First-principles data

## rhombohedral K₃Pu₃GeS₈ [R3̄m]
r²SCAN+rVV10 results
net magnetization: 0.87 Bohr magnetons per atom

## CeHg2Co3F12 [C2/m]
r²SCAN+U results
net magnetization: 0.17 Bohr magnetons per atom

## triclinic RaFe₂F₇ [P1̄]
r²SCAN+U results
net magnetization: 0.10 Bohr magnetons per atom

## trigonal EuNiAtO₆ [P312]
r²SCAN+U results
net magnetization: 0.89 Bohr magnetons per atom

## orthorhombic ZrFe₅Ga₇ [Imm2]
DFT (r2SCAN) results
net magnetization: 0.88 Bohr magnetons per atom

## orthorhombic Fe₂Ta₁₁Se₈ [Pnnm]
DFT (r2SCAN) results
net magnetization: 0.00 Bohr magnetons per atom

## monoclinic La₄CoRh [C2/m]
DFT (r2SCAN) results
net magnetization: 0.10 Bohr magnetons per atom

## cubic Sc₁₂Ni₆Pd [Im3̄]
DFT (r2SCAN) results
net magnetization: 0.20 Bohr magnetons per atom

## trigonal Ba₃Fe₂PdO₉ [P3̄m1]
r²SCAN+U results
net magnetization: 0.00 Bohr magnetons per atom

## KBaNpO4 [I4mm]
r²SCAN+U results
net magnetization: 0.00 Bohr magnetons per atom

## tetragonal manganese orthotitanate [P4₃22]
r²SCAN+U results
net magnetization: 0.00 Bohr magnetons per atom
measured: Mn2TiO4 (β, Fd-3m): saturation moment per atom 0.071 μB

## tetragonal Cs₂CrCl₂F₄ [I4/mmm]
r²SCAN+U+rVV10 results
net magnetization: 0.22 Bohr magnetons per atom

## tetragonal CuCoCrO₄ [P4₁22]
r²SCAN+U results
net magnetization: 0.29 Bohr magnetons per atom

## rhombohedral Tl₂Cu₃(AsF₆)F₆ [R3̄m]
r²SCAN+U+rVV10 results
net magnetization: 0.11 Bohr magnetons per atom

## Cu4BrCl5 [Pmmn]
r²SCAN+U results
net magnetization: 0.20 Bohr magnetons per atom

## monoclinic CdPtBr₅ [C2/c]
r²SCAN+rVV10 results
net magnetization: 0.00 Bohr magnetons per atom

## Zr3NbZn4 [P4/mmm]
DFT (r2SCAN) results
net magnetization: 0.00 Bohr magnetons per atom

## monoclinic Tl₃Th₂PuTe₆ [C2/m]
r²SCAN+rVV10 results
net magnetization: 0.58 Bohr magnetons per atom

## Pd5Pt2Ag2 [P-1]
DFT (r2SCAN) results
net magnetization: 0.19 Bohr magnetons per atom

## hexagonal Ba₃Sr₃InGa₂ [P6̄2m]
DFT (r2SCAN) results
net magnetization: 0.00 Bohr magnetons per atom

## CoFeO(BO₃) warwickite [Pnma]
r²SCAN+U results
net magnetization: 0.29 Bohr magnetons per atom

## monoclinic NaInPu₂Cl₈ [P2/m]
r²SCAN+rVV10 results
net magnetization: 0.00 Bohr magnetons per atom

## orthorhombic LaFeIn₂ [Cmcm]
DFT (r2SCAN) results
net magnetization: 0.00 Bohr magnetons per atom

## tetragonal Y₅Sc₄Ga₄ [I4/m]
DFT (r2SCAN) results
net magnetization: 0.01 Bohr magnetons per atom

## tetragonal Cs₂ReBr₅F [I4mm]
r²SCAN+rVV10 results
net magnetization: 0.00 Bohr magnetons per atom

## monoclinic CsYCrCl₆ [C2]
r²SCAN+U+rVV10 results
net magnetization: 0.44 Bohr magnetons per atom

## WFePt4 [P4/mmm]
DFT (r2SCAN) results
net magnetization: 0.00 Bohr magnetons per atom

## orthorhombic LaCrAl₄ [Pmma]
DFT (r2SCAN) results
net magnetization: 0.46 Bohr magnetons per atom

## ScZr3Co8 [R3m]
DFT (r2SCAN) results
net magnetization: 0.65 Bohr magnetons per atom

## tetragonal Ni₄Pt₅Zn [P4/mmm]
DFT (r2SCAN) results
net magnetization: 0.52 Bohr magnetons per atom

## Hf2FeCoIr2Al2 [P-4m2]
DFT (r2SCAN) results
net magnetization: 0.00 Bohr magnetons per atom

## monoclinic FeCuSb₄ [P2/m]
DFT (r2SCAN) results
net magnetization: 0.00 Bohr magnetons per atom